First-principles data

| Crystal | Space group | Case | Functional | Remark | Result | lab value |
|---|---|---|---|---|---|---|
| 4H-Ag | P63/mmc | neutral Ag vacancy (site 1 of 2), 36-atom cell | GGA-PBEsol | doubtful | DOS near E_F (about ±0.4 eV) 0.294 states/eV per atom | - |
| cadmium chloride (CdCl₂) | R3̄m | two-dimensional structure, 3 layers | LDA | - | cleavage energy E_cl 0.22 J/m^2 | - |
| indium arsenide (InAs) | - | magnesium dopant on an indium site, 25% Mg | PBE0 | - | calculated largest eigenvalue gap in the neighborhood of the Fermi level 0.720 eV; calculated highest occupied to lowest unoccupied eigenvalue gap 0.000 eV | undoped InAs (F-43m): band gap = 0.35 eV (bulk) |
| lead tin oxide (PbSnO₂) | P4/nmm | two-dimensional structure, 4 layers | LDA | - | cleavage energy E_cl 0.34 J/m^2 | - |